First-principles data

With r²SCAN, we obtain for P on Rh's site at the coherent twin boundary on (111) in Rh [Fm-3m] (remark: not checked against measurements; a lower structure may be missing) a ΔE_seg (site adjacent to the fault plane, nearest position, negative = segregation favored) of -0.067 eV and an E_seg at the most stable site near the fault, negative for binding of -0.074 eV.

Calculations on Ta solute atom at an Ru lattice site near the I2 SF on (0001) of Ru [P6₃/mmc] with r²SCAN (remark: not checked against measurements) yield a ΔE_seg (site adjacent to the fault plane, nearest position, negative = segregation favored) of -0.292 eV.

Calculations on Ir solute atom at an Mo lattice site, coherent TB on (112), in Mo [Im3̄m] with RPBE on r²SCAN geometries (remark: not checked against measurements) yield a ΔE_seg (site adjacent to the fault plane, nearest position, negative = segregation favored) of -0.534 eV and an E_seg at the most stable site near the fault, negative for binding of -0.554 eV.

With HSE06 on r²SCAN geometries, we obtain for substitutional Si on the N site at the (111) intrinsic stacking fault in GaN [F4̄3m] (net charge -1 e) (remark: not checked against measurements) a dopant segregation energy at the site closest to the fault plane, taken from the side of the polar fault with the lower dopant energy, negative values meaning segregation is favored of 0.231 eV and a dopant segregation energy at the most favorable site near the fault, taken from the side of the polar fault with the lower dopant energy, negative values meaning segregation is favored of 0.062 eV.